Computed values

- MgCd3Te3Se [R3m, No. 160]: MACE-MPA-0+D3(BJ) (machine-learned potential) S-wave velocity of the polycrystalline material 1.465 km/s, Debye temperature from elastic wave velocities 153.6 K
- Pt2CoNi3Cu6 [Cm]: EAM (force field) S-wave velocity of the polycrystalline material 2.215 km/s, Debye temperature from elastic wave velocities 326.9 K
- Cd3SnPb2As3Sb3 [Cm]: r2SCAN meta-GGA S-wave velocity of the polycrystalline material 1.630 km/s, Debye temperature from elastic wave velocities 170.3 K
- Ca2Ag4SnGe3 [Amm2, No. 38]: PET-OMat-S (machine-learned potential) S-wave velocity of the polycrystalline material 1.821 km/s, Debye temperature from elastic wave velocities 216.9 K
- CsFeI2Br [C2/m, No. 12]: r2SCAN meta-GGA S-wave velocity of the polycrystalline material 0.931 km/s, Debye temperature from elastic wave velocities 88.72 K
- MgAgLa4HgSn [Pmmm, No. 47]: DFT (PBEsol) S-wave velocity of the polycrystalline material 1.578 km/s, Debye temperature from elastic wave velocities 172.7 K
- Ti3RhCo4Ir4 [P2/m]: DFT (PBEsol) S-wave velocity of the polycrystalline material 3.220 km/s, Debye temperature from elastic wave velocities 457.4 K
- MoW5Ir4Ni2 [Cm, No. 8]: MACE-MPA-0 (machine-learned potential) S-wave velocity of the polycrystalline material 2.226 km/s, Debye temperature from elastic wave velocities 306.3 K
- Fe5CoPd3Pt [Pmm2, No. 25]: PET-OMat-S (machine-learned potential) S-wave velocity of the polycrystalline material 2.130 km/s, Debye temperature from elastic wave velocities 299.2 K
- Hf3TaSb4 [R3, No. 146]: DFT (PBEsol) S-wave velocity of the polycrystalline material 2.362 km/s, Debye temperature from elastic wave velocities 284.4 K
- K4Si2AsP3 [Cm, No. 8]: MACE-MPA-0+D3(BJ) (machine-learned potential) S-wave velocity of the polycrystalline material 2.209 km/s, Debye temperature from elastic wave velocities 247.1 K
- ZrTi2Pt9 [P-3m1, No. 164]: EAM (force field) S-wave velocity of the polycrystalline material 1.343 km/s, Debye temperature from elastic wave velocities 179.9 K
- Mn2FePtNi2 [P4mm, No. 99]: DFT (PBEsol) S-wave velocity of the polycrystalline material 2.732 km/s, Debye temperature from elastic wave velocities 393.9 K
- LiAgMn2TiSe6 [P312, No. 149]: MACE-MPA-0 (machine-learned potential) S-wave velocity of the polycrystalline material 1.575 km/s, Debye temperature from elastic wave velocities 192.5 K
- MnCoGe [P-62m, No. 189]: DFT (PBEsol) S-wave velocity of the polycrystalline material 2.755 km/s, Debye temperature from elastic wave velocities 397.1 K
- Y2VAsO8 [I-4, No. 82]: PET-MAD-S 1.6 (machine-learned potential) S-wave velocity of the polycrystalline material 3.722 km/s, Debye temperature from elastic wave velocities 544.4 K